potarite (PdHg) [P4/mmm], (100) surface
functional: r2SCAN
surface energy per unit area: 1.0 J m-2

Ta<sub>2</sub>VO<sub>6</sub>(AsO<sub>4</sub>) [P2<sub>1</sub>/c]
functional: r2SCAN+rVV10
formation energy: -2.5 eV atom⁻¹

MAB phase Mo<sub>2</sub>AlB<sub>2</sub>
functional: r2SCAN
formation energy: -0.5 eV atom⁻¹

potassium hafnium fluoride [C2/c]
functional: r2SCAN
formation energy: -3.7 eV atom⁻¹

Ba<sub>5</sub>Pd<sub>2</sub>H<sub>3</sub> [C2/m], (0 1 0) surface plane
functional: r2SCAN
surface energy per unit area: 0.4 J m-2

three-coordinate F in the HfO<sub>2</sub> layer of a HfO<sub>2</sub> (2 nm)/SiO<sub>2</sub> (1 nm) gate stack with an interface dipole of +0.2 V
functional: PBEsol
equivalent oxide thickness: 1.45 nm

Sc<sub>2</sub>Ru [I4/mcm]
functional: PBE
formation energy: -0.4 eV atom⁻¹

GaSb doped to 10^18.8 cm⁻³ with magnesium, grown at 690 °C in 10^−1 bar of hydrogen with the anion chemical potential a fraction 0.5 of the way from the anion-poor to the anion-rich limit, and subsequently annealed at 450 °C
functional: r2SCAN
log₁₀(p/cm⁻³): 19.02
base-10 logarithm of the compensating charge per cubic centimeter: 12.51
common logarithm of the solubility per cubic centimeter: 19.97
chemical-potential supersaturation: -0.377 eV

CeNi<sub>2</sub>Si<sub>2</sub> [I4/mmm]
functional: r2SCAN
calculated energy band gap: 0.0 eV
expt.: band gap 0 eV (a metal, no gap)

SiC: 4H-SiC with 3 C added, in charge state +1, structure 01253f
functional: r2SCAN
energy referenced to the starting point: -5.52 eV

LaThB<sub>2</sub>C<sub>2</sub> [P2/m]
functional: r2SCAN
signed distance to the hull of all other phases (positive above): 34 meV atom⁻¹
DOS(E<sub>F</sub>): 0.39 per eV per atom

HfSiSe [P4/nmm]
functional: PBE
total magnetic moment per atom: 0.0 μB per atom

Ca<sub>6</sub>AlSbO<sub>2</sub> [P4/mmm]
functional: r2SCAN
crystal density: 3.15 g/cc
signed distance to the hull of all other phases (positive above): -13 meV atom⁻¹
atomization energy per atom: 4.13 eV atom⁻¹
DOS(E<sub>F</sub>): 0.03 per eV per atom

ZnAl [P4/nmm]
functional: r2SCAN
formation energy: 0.0 eV atom⁻¹

Ba<sub>3</sub>Al<sub>2</sub>Si<sub>2</sub> [Immm]
functional: r2SCAN+rVV10
formation energy: -0.5 eV atom⁻¹

Cs<sub>2</sub>SbF<sub>5</sub> [Cmcm]
functional: r2SCAN
formation energy: -2.8 eV atom⁻¹

ilmenite-type zinc metasilicate
functional: r2SCAN
electronic dielectric permittivity ε<sub>el</sub> (r2SCAN meta-GGA): 3.54

PtSnSb [P2<sub>1</sub>3]
functional: PBEsol
average volume per atom: 23 Å3/atom

NdBeSi [P6<sub>3</sub>/mmc]
functional: r2SCAN
remark: 4f levels left out
calculated energy band gap: 0.0 eV

Gd<sub>3</sub>Ni [Pnma]
functional: r2SCAN
crystal density: 8.07 g/cc
signed distance to the hull of all other phases (positive above): 0 meV atom⁻¹
atomization energy per atom: 4.34 eV atom⁻¹
DOS(E<sub>F</sub>): 1.02 per eV per atom

PbZrSi<sub>2</sub>O<sub>8</sub> [Pmma]
functional: r2SCAN
total magnetic moment per atom: 0.0 μB per atom

Sc<sub>4</sub>Pd<sub>3</sub> [I4/mmm]
functional: r2SCAN
maximum local moment m<sub>max</sub>: 0.35 μ_B
magnetisation μ<sub>0M</sub>: 0.00 T
Fermi-level spin polarization magnitude: 0.0 %
lowest energy among non-FM spin configurations, referenced to FM: -10 meV per magnetic atom

Cs<sub>3</sub>MgICl<sub>4</sub> [I4/mcm]
functional: r2SCAN+rVV10
crystal density: 3.42 g/cc
signed distance to the hull of all other phases (positive above): 44 meV atom⁻¹
atomization energy per atom: 3.39 eV atom⁻¹

Hg<sub>2</sub>CrO<sub>5</sub> [P-1], neutral O vacancy
functional: r2SCAN
vacancy-induced change in total magnetic moment: 0.00 μ_B

TbRhPb [P-62m], (11-21) surface plane
functional: RPBE
RPBE dissociative adsorption energy of CH<sub>4</sub> (adjacent fragments): 0.37 eV

ScHf<sub>5</sub>As<sub>6</sub>Se<sub>12</sub> [P31m], (0001) surface plane, another cut
functional: r2SCAN
surface energy per unit area: 0.1 J m-2

Ti4N5 [C2/m]
functional: r2SCAN
average volume per atom: 10 Å3/atom

CsZnP [P63/mmc]
functional: HSE06
calculated minimum direct band gap: 1.48 eV

Rh<sub>2</sub>SnSi [Pmmn], (0 0 1) surface plane
functional: PET-MAD, on a structure that it relaxed and DFT didn't
COOH adsorption energy from relaxation with a machine-learned potential: -0.78 eV
HCOO adsorption energy from relaxation with a machine-learned potential: -1.75 eV
ΔE_COOH* − ΔE_HCOO* (ML potential, geometry relaxed with the same potential): 0.97 eV

LiBiOCl<sub>2</sub> [P4/nmm]
functional: r2SCAN+rVV10
crystal density: 5.37 g/cc
atomization energy per atom: 3.62 eV atom⁻¹

K<sub>6</sub>MgO<sub>4</sub> [P6<sub>3</sub>mc]
functional: r2SCAN
crystal density: 2.64 g/cc
signed distance to the hull of all other phases (positive above): -16 meV atom⁻¹
atomization energy per atom: 3.16 eV atom⁻¹

half-Heusler VNiSb
functional: r2SCAN
formation energy: -0.2 eV atom⁻¹